CoCrRuSi (No. 216)
functional: r2SCAN
absorption of a small sphere in water (400 to 700 nm): 6.3 μm²/μm³
absorption of a small sphere in water (700 to 1350 nm): 3.5 μm²/μm³

BaCaIn4Rh2 (No. 38)
functional: r2SCAN
absorption of a small sphere in water (400 to 700 nm): 19 μm²/μm³
absorption of a small sphere in water (700 to 1350 nm): 6.1 μm²/μm³

La2Ni4SnSb3 (P-4m2)
functional: r2SCAN
absorption of a small sphere in water (400 to 700 nm): 17 μm²/μm³
absorption of a small sphere in water (700 to 1350 nm): 7.8 μm²/μm³

PtRhZn (No. 6)
functional: r2SCAN
absorption of a small sphere in water (400 to 700 nm): 16 μm²/μm³
absorption of a small sphere in water (700 to 1350 nm): 3.2 μm²/μm³

Rh6SbV (No. 123)
functional: r2SCAN
absorption of a small sphere in water (400 to 700 nm): 7.2 μm²/μm³
absorption of a small sphere in water (700 to 1350 nm): 2.0 μm²/μm³

RuV15 (No. 221)
functional: r2SCAN
absorption of a small sphere in water (400 to 700 nm): 10 μm²/μm³
absorption of a small sphere in water (700 to 1350 nm): 5.3 μm²/μm³

BIr4Mg8 (No. 227)
functional: r2SCAN
absorption of a small sphere in water (400 to 700 nm): 17 μm²/μm³
absorption of a small sphere in water (700 to 1350 nm): 5.7 μm²/μm³

BaPd9Sc2 (No. 166)
functional: r2SCAN
absorption of a small sphere in water (400 to 700 nm): 15 μm²/μm³
absorption of a small sphere in water (700 to 1350 nm): 4.3 μm²/μm³

Pd8Se2Te (No. 12)
functional: r2SCAN
absorption of a small sphere in water (400 to 700 nm): 17 μm²/μm³
absorption of a small sphere in water (700 to 1350 nm): 4.9 μm²/μm³

ZrTiCu2 (Fm-3m)
functional: r2SCAN
absorption of a small sphere in water (400 to 700 nm): 20 μm²/μm³
absorption of a small sphere in water (700 to 1350 nm): 7.2 μm²/μm³

Ag4AuZn8 (No. 25)
functional: r2SCAN
absorption of a small sphere in water (400 to 700 nm): 10 μm²/μm³
absorption of a small sphere in water (700 to 1350 nm): 2.8 μm²/μm³

Bi2Ca3Sb (No. 193)
functional: r²SCAN+rVV10
absorption of a small sphere in water (400 to 700 nm): 17 μm²/μm³
absorption of a small sphere in water (700 to 1350 nm): 0.59 μm²/μm³

Sc2NbPd9 (P4/mmm)
functional: r2SCAN
absorption of a small sphere in water (400 to 700 nm): 8.1 μm²/μm³
absorption of a small sphere in water (700 to 1350 nm): 1.9 μm²/μm³

AlAsBa2Sb (No. 11)
functional: r²SCAN+rVV10
absorption of a small sphere in water (400 to 700 nm): 11 μm²/μm³
absorption of a small sphere in water (700 to 1350 nm): 7.7 μm²/μm³

Pd3Au4Bi (I4/mmm)
functional: r2SCAN
absorption of a small sphere in water (400 to 700 nm): 17 μm²/μm³
absorption of a small sphere in water (700 to 1350 nm): 3.8 μm²/μm³

Br4CsTl2 (No. 63)
functional: r²SCAN+rVV10
absorption of a small sphere in water (400 to 700 nm): 10 μm²/μm³
absorption of a small sphere in water (700 to 1350 nm): 8.9 μm²/μm³

AgIn2La (No. 63)
functional: r2SCAN
absorption of a small sphere in water (400 to 700 nm): 18 μm²/μm³
absorption of a small sphere in water (700 to 1350 nm): 6.4 μm²/μm³

Bi3Ca2In (No. 15)
functional: r²SCAN+rVV10
absorption of a small sphere in water (400 to 700 nm): 19 μm²/μm³
absorption of a small sphere in water (700 to 1350 nm): 4.4 μm²/μm³

CuGaTi (No. 187)
functional: r2SCAN
absorption of a small sphere in water (400 to 700 nm): 17 μm²/μm³
absorption of a small sphere in water (700 to 1350 nm): 5.1 μm²/μm³

MgPtSc (No. 62)
functional: r2SCAN
absorption of a small sphere in water (400 to 700 nm): 24 μm²/μm³
absorption of a small sphere in water (700 to 1350 nm): 4.7 μm²/μm³

AgAl2Y (No. 63)
functional: r2SCAN
absorption of a small sphere in water (400 to 700 nm): 13 μm²/μm³
absorption of a small sphere in water (700 to 1350 nm): 4.7 μm²/μm³

Pd4Sb4Sr3 (No. 71)
functional: r²SCAN+rVV10
absorption of a small sphere in water (400 to 700 nm): 22 μm²/μm³
absorption of a small sphere in water (700 to 1350 nm): 11 μm²/μm³

Pd9SbY2 (No. 123)
functional: r2SCAN
absorption of a small sphere in water (400 to 700 nm): 12 μm²/μm³
absorption of a small sphere in water (700 to 1350 nm): 5.1 μm²/μm³

AgAu2GeSr (No. 44)
functional: r2SCAN
absorption of a small sphere in water (400 to 700 nm): 23 μm²/μm³
absorption of a small sphere in water (700 to 1350 nm): 7.4 μm²/μm³

FeGa3Sr (No. 221)
functional: r2SCAN
absorption of a small sphere in water (400 to 700 nm): 11 μm²/μm³
absorption of a small sphere in water (700 to 1350 nm): 3.4 μm²/μm³

Ca3N8Ta3Ti (No. 166)
functional: r2SCAN
absorption of a small sphere in water (400 to 700 nm): 6.0 μm²/μm³
absorption of a small sphere in water (700 to 1350 nm): 11 μm²/μm³

Hf2ZrRhAu2Al3 (Amm2)
functional: r2SCAN
absorption of a small sphere in water (400 to 700 nm): 14 μm²/μm³
absorption of a small sphere in water (700 to 1350 nm): 5.1 μm²/μm³

Au8In3La3 (No. 71)
functional: r2SCAN
absorption of a small sphere in water (400 to 700 nm): 22 μm²/μm³
absorption of a small sphere in water (700 to 1350 nm): 4.2 μm²/μm³

Al3MnY2 (No. 166)
functional: r2SCAN
absorption of a small sphere in water (400 to 700 nm): 18 μm²/μm³
absorption of a small sphere in water (700 to 1350 nm): 5.6 μm²/μm³

GaLa3Ni (No. 12)
functional: r2SCAN
absorption of a small sphere in water (400 to 700 nm): 14 μm²/μm³
absorption of a small sphere in water (700 to 1350 nm): 4.4 μm²/μm³

ScPtSi (P-6m2)
functional: r2SCAN
absorption of a small sphere in water (400 to 700 nm): 14 μm²/μm³
absorption of a small sphere in water (700 to 1350 nm): 6.4 μm²/μm³

DyGe2Pt2 (No. 139)
functional: r2SCAN
absorption of a small sphere in water (400 to 700 nm): 23 μm²/μm³
absorption of a small sphere in water (700 to 1350 nm): 6.0 μm²/μm³